DFT results

Within MN15-L, Ca₃IrO₆ [No. 225] is found to have a largest spin moment on one atom of 1.834 μB.

PrTeCl [No. 129] was studied in hybrid DFT (HSE06), where its largest spin moment on one atom equals 1.917 μB.